Simulation summary

| Crystal | System | Functional | Remark | Oxygen-17 quadrupolar coupling C_Q [MHz] |
|---|---|---|---|---|
| am-InGaZnO$_{4}$ | O atom (bonded to 1 In, 1 Ga and 1 Zn at 1.86 to 2.13 Å), defect-free, melt-quenched sample 8 | HSE06 on r2SCAN geometries | such values missed their lab check; a learned potential made the glass | -4.37 |